DFT results

When the [Ni(OH)2(H2O)4] species in an aqueous medium (S = 1 state in an octahedral environment) is calculated with B3LYP-D4/C-PCM with no outer waters, the highest harmonic wavenumber is 3831 cm-1.
We ran B3LYP-D4/C-PCM with no outer waters on aqueous-phase [Hf(C2H3O2)(OH)(H2O)4]2+ (pentagonal bipyramidal, singlet, ligand bound by 2 carboxyl O; ligand, in any protonation state: acetate) and found that its highest harmonic wavenumber is 3895 cm-1.
When aqueous-phase [V(OH)(H2O)5]2+ (S = 1 state in an octahedral environment) is calculated with B3LYP-D4/C-PCM with no outer waters, the highest harmonic wavenumber is 3820 cm-1.
When VO2Cl2(OH)²⁻ (aq) (singlet trigonal-bipyramidal complex) is calculated with B3LYP-D4/C-PCM with no outer waters, the highest harmonic wavenumber is 3765 cm-1.
We ran B3LYP-D4/C-PCM with no outer waters on aqueous-phase [Ru(C6H5O)(H2O)5]2+ (octahedral, doublet, ligand bound by 1 phenolic O; ligand, in any protonation state: phenolate) and found that its highest harmonic wavenumber is 3797 cm-1.
We ran B3LYP-D4/C-PCM with no outer waters on RuF5(OH)²⁻ (aq) (S = 1 state in an octahedral environment) and found that its highest harmonic wavenumber is 3738 cm-1.
We ran B3LYP-D4/C-PCM with no outer waters on [Pd(NH3)3(OH)]⁺(aq) (singlet square-planar complex) and found that its highest harmonic wavenumber is 3801 cm-1.
We ran B3LYP-D4/C-PCM with no outer waters on the [CdF2(H2O)4] species in an aqueous medium (distorted octahedral singlet complex) and found that its highest harmonic wavenumber is 3831 cm-1.
When [Pb(NO3)(H2O)4]⁺(aq) (roughly square pyramidal, singlet, ligand bound by 1 O; ligand, in any protonation state: nitrate) is calculated with B3LYP-D4/C-PCM with no outer waters, the highest harmonic wavenumber is 3822 cm-1.
When aqueous [TiO(C2H3O2)2(H2O)2] (distorted pentagonal bipyramidal, singlet, ligand bound by 4 carboxyl O; ligand, in any protonation state: acetate) is calculated with B3LYP-D4/C-PCM with no outer waters, the highest harmonic wavenumber is 3836 cm-1.
When WO2(HPO4)(OH)2(H2O)²⁻ (aq) (distorted octahedral, singlet, ligand bound by 1 phosphoryl O, protonated at phosphoryl O; ligand, in any protonation state: phosphate) is calculated with B3LYP-D4/C-PCM with no outer waters, the highest harmonic wavenumber is 3802 cm-1.
When aqueous [Hf(C2H3O2)(OH)3(H2O)2] (distorted octahedral, singlet, ligand bound by 1 carboxyl O; ligand, in any protonation state: acetate) is calculated with B3LYP-D4/C-PCM with no outer waters, the highest harmonic wavenumber is 3845 cm-1.
When the [WF5(OH)] species in an aqueous medium (geometry: octahedral, multiplicity: 1) is calculated with B3LYP-D4/C-PCM with no outer waters, the highest harmonic wavenumber is 3740 cm-1.
When the [Al(C6H6NO6)(H2O)2] species in an aqueous medium (octahedral, singlet, ligand bound by 1 amine N and 3 carboxyl O; ligand, in any protonation state: nitrilotriacetate) is calculated with B3LYP-D4/C-PCM with no outer waters, the highest harmonic wavenumber is 3813 cm-1.
When the [Hf(CH4N2O)(OH)4(H2O)] species in an aqueous medium (octahedral, singlet, ligand bound by 1 carbonyl O; ligand, in any protonation state: urea) is calculated with B3LYP-D4/C-PCM with no outer waters, the highest harmonic wavenumber is 3856 cm-1.
We ran B3LYP-D4/C-PCM with no outer waters on aqueous-phase [Cu(NH2OH)(H2O)5]2+ (octahedral, doublet, ligand bound by 1 amine N, protonated at O on N; ligand, in any protonation state: hydroxylamine) and found that its highest harmonic wavenumber is 3839 cm-1.
We ran B3LYP-D4/C-PCM with no outer waters on [MoO2(HPO4)(OH)(H2O)2]- (solvent: water) (distorted octahedral, singlet, ligand bound by 1 phosphoryl O, protonated at phosphoryl O; ligand, in any protonation state: phosphate) and found that its highest harmonic wavenumber is 3802 cm-1.
We ran B3LYP-D4/C-PCM with no outer waters on C6H10N3O2⁺(aq) (singlet, protonated at amine N and ring N ×2; ligand, in any protonation state: L-histidinate) and found that its highest harmonic wavenumber is 3580 cm-1.
When aqueous-phase [Al(NO3)(H2O)5]2+ (octahedral, singlet, ligand bound by 1 O; ligand, in any protonation state: nitrate) is calculated with B3LYP-D4/C-PCM with no outer waters, the highest harmonic wavenumber is 3804 cm-1.
When aqueous [Al(C2O4)3]³⁻ (octahedral, singlet, ligand bound by 6 carboxyl O; ligand, in any protonation state: oxalate) is calculated with B3LYP-D4/C-PCM with no outer waters, the highest harmonic wavenumber is 1732 cm-1.
We ran B3LYP-D4/C-PCM with no outer waters on the [VF4(H2O)2] species in an aqueous medium (doublet state, octahedral geometry) and found that its highest harmonic wavenumber is 3810 cm-1.
We ran B3LYP-D4/C-PCM with no outer waters on [WOF5]- (solvent: water) (geometry: octahedral, multiplicity: 1) and found that its highest harmonic wavenumber is 982 cm-1.
We ran B3LYP-D4/C-PCM with no outer waters on aqueous C5H2F6O2 (singlet, closed by a hydrogen bond from an acidic OH to another of its oxygens, protonated at carbonyl O; ligand, in any protonation state: hexafluoroacetylacetonate) and found that its highest harmonic wavenumber is 3268 cm-1.
When the triply charged cation [Sc(H2O)7]³⁺ in water (capped octahedral, singlet) is calculated with B3LYP-D4/C-PCM with no outer waters, the highest harmonic wavenumber is 3821 cm-1.
When the [Ge(C6H6O7)(OH)2(H2O)] species in an aqueous medium (trigonal bipyramidal, singlet, ligand bound by 1 alcohol O and 1 carboxyl O, protonated at carboxyl O ×2; ligand, in any protonation state: citrate) is calculated with B3LYP-D4/C-PCM with no outer waters, the highest harmonic wavenumber is 3788 cm-1.
We ran B3LYP-D4/C-PCM with no outer waters on aqueous [Sb(C4H3O6)(OH)]⁻ (distorted trigonal pyramidal, singlet, ligand bound by 1 alcohol O and 1 carboxyl O, protonated at alcohol O; ligand, in any protonation state: L-tartrate) and found that its highest harmonic wavenumber is 3507 cm-1.
When the [SnCl3(OH)(H2O)2] species in an aqueous medium (geometry: octahedral, multiplicity: 1) is calculated with B3LYP-D4/C-PCM with no outer waters, the highest harmonic wavenumber is 3786 cm-1.
When the [Zr(C6H5O7)(OH)(H2O)4] species in an aqueous medium (square antiprismatic, singlet, ligand bound by 1 alcohol O and 2 carboxyl O, protonated at carboxyl O; ligand, in any protonation state: citrate) is calculated with B3LYP-D4/C-PCM with no outer waters, the highest harmonic wavenumber is 3831 cm-1.
When aqueous [Hf(C2H3O2)(OH)5]²⁻ (distorted pentagonal bipyramidal, singlet, ligand bound by 2 carboxyl O; ligand, in any protonation state: acetate) is calculated with B3LYP-D4/C-PCM with no outer waters, the highest harmonic wavenumber is 3836 cm-1.
When ZnF3(OH)²⁻ (aq) (singlet, tetrahedral structure) is calculated with B3LYP-D4/C-PCM with no outer waters, the highest harmonic wavenumber is 3811 cm-1.
We ran B3LYP-D4/C-PCM with no outer waters on the [AlF3(H2O)3] species in an aqueous medium (geometry: octahedral, multiplicity: 1) and found that its highest harmonic wavenumber is 3828 cm-1.
When aqueous [Zn(SO4)(H2O)5] (octahedral, singlet, ligand bound by 1 sulfuryl O; ligand, in any protonation state: sulfate) is calculated with B3LYP-D4/C-PCM with no outer waters, the highest harmonic wavenumber is 3828 cm-1.